Relaxed structures from a DFT study of a free-standing (0001) film of 6 cation layers cut from hexagonal (P-3m1) La2O3; indexed on a 3.9 × 3.9 × 6.1 Å cell, 2×2 cell, bare, doped with 1 Sc for La per 53 Å² cell

They can include metastable forms, forms that only their symmetry keeps from distorting, and reference structures, such as a clean host or a free molecule. Many lattices were held, and may come from another functional. Learned potentials proposed many of the starting structures, and made any amorphous part.

A film (23 La, 36 O and 1 Sc atoms), relaxed in r2SCAN+rVV10:
60
Lattice="7.8549 0 0 3.9274 6.8025 0 0 0 30.7" pbc="T T F"
O 5.906 1.147 7.025
O 3.947 4.532 6.99
O 7.864 4.532 6.989
O 1.979 1.141 7.09
La 3.956 2.286 7.636
La 7.859 2.287 7.636
La 5.907 5.65 7.627
La 9.834 5.665 7.609
O 5.906 3.425 9.099
O 9.832 3.462 9.132
O 3.911 6.766 9.148
O 7.903 6.766 9.148
La 1.978 1.13 10.587
La 5.906 1.115 10.609
La 3.93 4.55 10.625
La 7.883 4.55 10.626
O 3.942 2.268 11.241
O 7.871 2.267 11.241
O 5.907 5.673 11.27
O 9.835 5.671 11.325
O 1.979 1.138 13.005
O 5.906 1.137 13.047
O 3.942 4.536 13.08
O 7.871 4.536 13.08
La 3.938 2.256 13.689
La 7.876 2.256 13.689
La 5.907 5.688 13.705
La 9.835 5.682 13.756
O 0.068 0.054 15.156
O 3.891 0.056 15.157
O 1.978 3.322 15.198
O 5.907 3.373 15.304
La 1.979 1.145 16.596
La 3.953 4.501 16.734
La 7.861 4.499 16.732
La 5.905 1.17 16.756
O 9.834 5.674 17.221
O 5.908 5.746 17.396
O 3.855 2.213 17.46
O 7.956 2.21 17.461
O 5.904 1.178 19.127
O 3.954 4.526 19.089
O 7.861 4.523 19.087
La 5.909 5.6 19.829
La 9.834 5.666 19.801
La 4.052 2.332 19.968
La 7.76 2.329 19.967
O 1.979 1.154 20.096
O 5.909 3.582 21.015
O 8.306 6.614 21.436
O 11.358 6.618 21.437
O 9.835 3.745 21.494
La 1.978 1.178 22.612
Sc 5.905 0.752 22.689
La 3.874 4.589 22.858
La 7.935 4.587 22.857
O 4.131 2.149 22.961
O 7.684 2.15 22.965
O 5.905 5.734 23.168
O 9.833 5.848 23.711

A film (23 La, 36 O and 1 Sc atoms), relaxed in r2SCAN+rVV10:
60
Lattice="7.8549 0 0 3.9274 6.8025 0 0 0 30.5" pbc="T T F"
O 1.963 1.133 7.048
O 5.89 1.14 6.98
O 3.932 4.531 6.981
O 7.848 4.531 6.981
La 3.94 2.274 7.606
La 7.841 2.274 7.606
La 5.89 5.653 7.606
La 9.817 5.668 7.591
O 5.891 3.399 9.085
O 9.818 3.438 9.116
O 7.889 6.781 9.115
O 11.748 6.783 9.115
La 1.962 1.133 10.565
La 5.89 1.121 10.597
La 3.917 4.539 10.596
La 7.864 4.54 10.597
O 3.926 2.265 11.233
O 7.856 2.266 11.233
O 5.891 5.669 11.232
O 9.819 5.667 11.287
O 1.963 1.133 12.983
O 5.891 1.134 13.046
O 3.929 4.532 13.045
O 7.852 4.533 13.046
La 3.911 2.256 13.679
La 7.87 2.257 13.679
La 5.891 5.686 13.679
La 9.819 5.667 13.711
O 0.044 0.022 15.159
O 3.883 0.024 15.159
O 1.963 3.351 15.159
O 5.891 3.4 15.237
La 1.964 1.131 16.687
La 5.89 1.161 16.666
La 3.952 4.519 16.665
La 7.83 4.518 16.664
O 9.819 5.667 17.236
O 3.904 2.253 17.354
O 7.878 2.251 17.354
O 5.892 5.693 17.354
O 5.89 1.199 19.079
O 3.986 4.5 19.079
O 7.797 4.499 19.078
O 1.964 1.131 19.277
La 9.819 5.666 19.688
La 3.943 2.276 19.806
La 7.839 2.274 19.805
La 5.893 5.647 19.806
O 9.819 3.681 21.217
O 8.102 6.654 21.219
O 11.534 6.659 21.221
O 5.892 3.4 21.326
La 5.892 1.04 22.693
La 3.851 4.576 22.693
La 7.931 4.577 22.693
Sc 1.963 1.131 22.754
O 3.673 2.117 23.111
O 8.108 2.118 23.115
O 5.891 5.959 23.114
O 9.819 5.664 23.52

A film (23 La, 36 O and 1 Sc atoms), relaxed in r2SCAN+rVV10:
60
Lattice="7.8549 0 0 3.9274 6.8025 0 0 0 31.4" pbc="T T F"
O 2.287 1.321 7.01
O 6.215 1.313 7.08
O 4.245 4.725 7.079
O 8.185 4.726 7.077
La 4.238 2.446 7.661
La 8.193 2.447 7.661
La 6.216 5.871 7.661
La 10.143 5.855 7.679
O 0.361 0.208 9.164
O 4.214 0.207 9.162
O 2.286 3.546 9.162
O 6.215 3.589 9.194
La 6.214 1.33 10.643
La 4.259 4.717 10.643
La 8.17 4.717 10.644
La 2.286 1.32 10.675
O 4.249 2.453 11.322
O 8.18 2.453 11.323
O 6.214 5.857 11.324
O 10.142 5.855 11.266
O 6.213 1.324 13.07
O 4.253 4.719 13.071
O 8.175 4.72 13.072
O 2.287 1.32 13.164
La 10.143 5.856 13.743
La 4.273 2.467 13.753
La 8.154 2.466 13.753
La 6.214 5.828 13.753
O 6.214 3.587 15.206
O 0.267 0.155 15.252
O 4.308 0.151 15.253
O 2.285 3.655 15.254
La 2.284 1.319 16.611
La 6.213 1.307 16.775
La 4.238 4.727 16.775
La 8.197 4.733 16.765
O 4.228 2.441 17.342
O 8.196 2.447 17.347
O 6.217 5.874 17.347
O 10.146 5.858 17.52
O 2.293 1.324 19.01
O 6.197 1.43 19.224
O 4.337 4.652 19.224
O 8.109 4.682 19.217
La 4.151 2.396 19.788
La 8.27 2.412 19.787
La 6.224 5.956 19.787
La 10.138 5.853 19.965
O 0.375 0.217 20.857
O 4.19 0.21 21.098
O 2.277 3.523 21.098
Sc 0.311 0.181 22.75
O 10.4 6.004 22.981
O 8 2.179 23.111
O 5.886 5.84 23.112
La 4.255 0.085 23.301
La 2.2 3.644 23.301
O 4.292 2.479 23.799
La 6.369 3.678 23.871
O 8.234 4.755 24.39

A film (23 La, 36 O and 1 Sc atoms), relaxed in r2SCAN+rVV10:
60
Lattice="7.8549 0 0 3.9274 6.8025 0 0 0 30.6" pbc="T T F"
O 1.972 1.152 6.984
O 5.886 1.153 6.982
O 7.856 4.57 7.004
O 3.929 4.563 7.087
La 3.93 2.27 7.62
La 7.857 2.287 7.603
La 5.909 5.707 7.625
La 9.805 5.708 7.624
O 3.931 0.036 9.09
O 7.855 0.085 9.127
O 5.93 3.389 9.137
O 9.781 3.389 9.138
La 1.952 1.167 10.617
La 5.905 1.166 10.617
La 7.856 4.543 10.608
La 3.929 4.555 10.572
O 5.891 5.693 11.235
O 9.822 5.693 11.237
O 3.929 2.289 11.254
O 7.856 2.29 11.316
O 3.929 4.553 12.976
O 7.856 4.555 13.045
O 1.965 1.162 13.082
O 5.893 1.162 13.083
La 3.929 2.319 13.692
La 7.857 2.304 13.729
La 5.875 5.673 13.695
La 9.839 5.673 13.695
O 2.029 3.484 15.174
O 5.83 3.485 15.175
O 3.929 6.741 15.176
O 7.856 6.768 15.262
La 1.963 1.141 16.645
La 5.895 1.141 16.645
La 3.929 4.516 16.733
La 7.856 4.615 16.729
O 7.857 2.315 17.209
O 3.929 2.275 17.328
O 5.818 5.682 17.427
O 9.895 5.682 17.426
O 2.085 1.241 18.993
O 5.774 1.241 18.992
O 7.856 4.652 19.13
Sc 3.93 2.065 19.447
O 3.929 4.184 19.592
La 7.857 2.304 19.721
La 5.931 5.807 19.842
La 9.782 5.808 19.84
O 3.931 0.433 20.892
O 7.856 0.177 20.952
O 6.211 3.172 21.389
O 9.503 3.173 21.389
La 3.929 4.36 22.315
La 1.965 1.172 22.705
La 5.895 1.172 22.704
La 7.857 4.27 22.82
O 5.881 5.623 22.831
O 9.833 5.622 22.836
O 3.93 2.31 23.343
O 7.858 2.108 23.618

A film (23 La, 36 O and 1 Sc atoms), relaxed in r2SCAN+rVV10:
60
Lattice="7.8549 0 0 3.9274 6.8025 0 0 0 30.6" pbc="T T F"
O 5.867 1.136 6.989
O 3.909 4.527 6.989
O 7.821 4.525 7.01
O 1.935 1.126 7.078
La 3.918 2.271 7.621
La 7.811 2.266 7.626
La 5.861 5.644 7.626
La 9.797 5.665 7.607
O 5.855 3.39 9.096
O 9.805 3.441 9.138
O 7.874 6.784 9.139
O 11.71 6.77 9.128
La 1.942 1.13 10.576
La 5.864 1.115 10.618
La 3.89 4.534 10.619
La 7.841 4.536 10.609
O 7.83 2.26 11.24
O 5.865 5.663 11.24
O 3.905 2.263 11.257
O 9.795 5.664 11.313
O 1.944 1.13 12.98
O 7.833 4.531 13.046
O 5.863 1.125 13.083
O 3.898 4.527 13.083
La 3.879 2.247 13.694
La 7.856 2.255 13.698
La 5.874 5.688 13.698
La 9.783 5.656 13.728
O 0.046 0.034 15.177
O 3.821 0.018 15.176
O 1.919 3.311 15.176
O 5.917 3.424 15.262
La 5.882 1.133 16.644
La 3.916 4.539 16.644
La 1.977 1.149 16.737
La 7.781 4.5 16.728
O 9.773 5.649 17.21
O 3.919 2.269 17.328
O 7.876 2.201 17.426
O 5.839 5.731 17.425
O 5.734 1.187 18.992
O 3.891 4.383 18.992
O 7.75 4.481 19.129
Sc 4.098 2.373 19.447
O 2.262 1.312 19.584
La 9.783 5.654 19.719
La 7.713 2.235 19.84
La 5.787 5.571 19.84
O 5.511 3.188 20.894
O 11.626 6.719 20.949
O 9.853 3.79 21.385
O 8.204 6.646 21.385
La 2.11 1.224 22.315
La 5.853 1.117 22.701
La 3.89 4.517 22.701
O 7.896 2.283 22.832
La 8.079 4.67 22.816
O 5.92 5.705 22.831
O 3.885 2.248 23.342
O 9.952 5.751 23.611

A film (23 La, 36 O and 1 Sc atoms), relaxed in r2SCAN+rVV10:
60
Lattice="7.8549 0 0 3.9274 6.8025 0 0 0 30.3" pbc="T T F"
O 1.972 1.134 7
O 5.899 1.133 7.009
O 3.935 4.534 7.001
O 7.864 4.535 7.001
La 3.934 2.268 7.608
La 7.865 2.268 7.607
La 5.9 5.669 7.605
La 9.827 5.667 7.608
O 1.972 3.399 9.109
O 5.901 3.404 9.114
O 3.94 6.8 9.114
O 7.859 6.8 9.114
La 1.971 1.131 10.593
La 5.899 1.133 10.593
La 3.937 4.535 10.593
La 7.86 4.535 10.593
O 9.827 5.667 11.25
O 3.935 2.267 11.25
O 7.864 2.267 11.251
O 5.899 5.668 11.256
O 1.971 1.13 13.035
O 5.899 1.133 13.031
O 3.937 4.535 13.035
O 7.859 4.536 13.035
La 3.935 2.267 13.689
La 7.864 2.267 13.69
La 5.898 5.668 13.697
La 9.826 5.666 13.689
O 3.941 0.003 15.19
O 7.855 0.003 15.19
O 1.971 3.401 15.172
O 5.897 3.393 15.189
La 1.97 1.146 16.684
La 5.897 1.133 16.659
La 3.923 4.527 16.684
La 7.874 4.527 16.684
O 3.894 2.29 17.345
O 7.902 2.289 17.345
O 9.826 5.621 17.346
O 5.899 5.667 17.288
O 5.897 1.132 18.971
O 1.97 0.886 19.16
O 4.148 4.657 19.16
O 7.649 4.657 19.16
Sc 5.898 5.667 19.319
La 3.98 2.239 19.8
La 7.815 2.239 19.8
La 9.826 5.721 19.8
O 1.971 3.399 21.031
O 4.165 0.132 21.242
O 7.629 0.133 21.242
O 5.898 3.132 21.242
La 1.97 1.131 22.627
La 3.934 4.534 22.627
La 7.858 4.535 22.626
La 5.897 1.133 22.807
O 5.897 5.667 23.196
O 3.848 2.315 23.3
O 7.947 2.316 23.297
O 9.824 5.568 23.298

A film (23 La, 36 O and 1 Sc atoms), relaxed in r2SCAN+rVV10:
60
Lattice="7.8549 0 0 3.9274 6.8025 0 0 0 30.4" pbc="T T F"
O 5.89 1.137 7.022
O 1.962 1.131 7.105
O 3.931 4.541 7.107
O 7.848 4.542 7.106
La 3.942 2.261 7.677
La 7.838 2.261 7.677
La 5.89 5.672 7.727
La 9.818 5.69 7.678
O 3.968 0.029 9.178
O 7.811 0.029 9.178
O 5.89 3.355 9.179
O 9.816 3.405 9.245
La 5.889 1.138 10.663
La 1.962 1.166 10.681
La 3.9 4.524 10.681
La 7.878 4.523 10.681
O 5.89 5.672 11.276
O 3.939 2.264 11.352
O 7.841 2.263 11.352
O 9.817 5.686 11.352
O 5.89 1.137 13.143
O 1.962 1.196 13.113
O 3.874 4.509 13.113
O 7.905 4.509 13.113
La 5.89 5.672 13.719
La 3.952 2.256 13.794
La 7.828 2.256 13.794
La 9.817 5.702 13.794
O 5.889 3.578 15.203
O 4.077 6.719 15.203
O 7.703 6.719 15.204
O 9.817 3.404 15.417
La 1.962 1.107 16.654
La 3.952 4.553 16.655
La 7.827 4.553 16.654
Sc 5.889 1.137 17.111
O 4.132 2.151 17.314
O 7.647 2.151 17.313
O 9.817 5.91 17.314
O 5.89 5.672 17.426
O 1.962 1.179 19.09
O 3.889 4.516 19.091
O 7.89 4.517 19.088
O 5.89 1.137 19.162
La 3.916 2.276 19.764
La 7.864 2.277 19.763
La 5.891 5.671 19.765
La 9.817 5.659 19.763
O 5.892 3.431 21.24
O 9.816 3.405 21.25
O 3.949 6.792 21.242
O 7.831 6.791 21.24
La 5.889 1.137 22.738
La 1.961 1.131 22.752
La 3.93 4.542 22.752
La 7.848 4.541 22.753
O 3.932 2.267 23.342
O 7.846 2.266 23.346
O 9.817 5.68 23.346
O 5.89 5.671 23.378

A film (23 La, 36 O and 1 Sc atoms), relaxed in r2SCAN+rVV10:
60
Lattice="7.8549 0 0 3.9274 6.8025 0 0 0 30.7" pbc="T T F"
O 3.937 4.542 6.98
O 1.953 1.128 7.084
O 5.923 1.127 7.087
O 7.866 4.519 7.216
La 7.866 2.232 7.725
La 3.938 2.284 7.671
La 5.857 5.663 7.684
La 9.875 5.662 7.686
O 3.941 6.737 9.142
O 3.936 0.067 9.244
O 2.096 3.396 9.194
O 5.779 3.397 9.195
La 7.865 4.563 10.595
La 1.995 1.13 10.682
La 5.878 1.132 10.682
La 3.937 4.511 10.723
O 7.865 2.275 11.22
O 5.892 5.67 11.323
O 9.838 5.672 11.321
O 3.937 2.253 11.424
O 7.865 4.548 12.952
O 1.964 1.139 13.148
O 5.91 1.142 13.148
O 3.937 4.512 13.265
La 7.866 2.345 13.735
La 3.936 2.205 13.8
La 5.974 5.64 13.781
La 9.755 5.644 13.779
O 7.858 6.74 15.092
O 6.228 3.503 15.246
O 9.514 3.518 15.246
O 7.863 0.02 15.49
Sc 7.866 4.385 16.608
La 1.953 1.084 16.717
La 5.935 1.11 16.716
La 3.918 4.572 16.688
O 3.937 2.275 17.087
O 6.192 5.486 17.359
O 9.529 5.5 17.36
O 7.873 2.562 17.473
O 1.94 1.074 19.021
O 5.941 1.089 19.019
O 3.927 4.564 18.972
La 3.937 2.254 19.771
La 5.855 5.649 19.798
La 9.864 5.665 19.8
La 7.872 2.17 19.875
O 7.865 4.502 20.125
O 3.936 6.729 21.048
O 3.946 0.344 21.334
O 2.302 3.204 21.311
O 5.564 3.219 21.309
La 7.864 4.533 22.604
La 2.079 1.167 22.829
La 5.794 1.167 22.829
La 3.937 4.427 22.821
O 7.864 2.268 23.132
O 5.928 5.644 23.221
O 9.802 5.643 23.222
O 3.937 2.255 23.72

A film (23 La, 36 O and 1 Sc atoms), relaxed in r2SCAN+rVV10:
60
Lattice="7.8549 0 0 3.9274 6.8025 0 0 0 30.7" pbc="T T F"
O 5.933 1.107 6.976
O 1.981 1.095 7.085
O 3.968 4.535 7.08
O 7.876 4.521 7.231
La 3.977 2.237 7.67
La 7.861 2.205 7.687
La 5.893 5.664 7.727
La 9.876 5.69 7.685
O 7.83 0.008 9.137
O 4.019 0.094 9.198
O 2.065 3.343 9.247
O 5.855 3.271 9.195
La 7.915 4.498 10.593
La 2.013 1.133 10.683
La 5.905 1.123 10.724
La 3.949 4.491 10.684
O 5.934 5.642 11.219
O 7.89 2.236 11.319
O 9.86 5.651 11.322
O 3.953 2.251 11.431
O 7.9 4.505 12.95
O 2.002 1.099 13.149
O 3.973 4.516 13.15
O 5.908 1.122 13.265
La 5.994 5.606 13.736
La 3.911 2.274 13.804
La 7.906 2.322 13.779
La 9.793 5.594 13.78
O 9.796 3.413 15.093
O 6.186 3.597 15.246
O 7.823 6.445 15.245
O 3.983 6.769 15.494
Sc 7.762 4.585 16.608
La 1.956 1.101 16.718
La 5.963 1.098 16.691
La 3.941 4.555 16.718
O 3.971 2.24 17.083
O 7.888 2.588 17.363
O 9.554 5.48 17.361
O 6.183 5.495 17.474
O 1.938 1.103 19.022
O 5.954 1.098 18.976
O 3.935 4.568 19.021
La 7.865 2.213 19.804
La 3.952 2.251 19.772
La 9.866 5.688 19.801
La 5.843 5.691 19.875
O 7.865 4.526 20.129
O 7.833 0.008 21.05
O 3.967 0.36 21.313
O 2.299 3.203 21.335
O 5.595 3.187 21.312
La 7.888 4.515 22.607
La 2.081 1.186 22.832
La 5.831 1.166 22.824
La 3.94 4.405 22.831
O 5.929 5.645 23.142
O 7.882 2.28 23.219
O 9.82 5.636 23.222
O 3.952 2.252 23.724
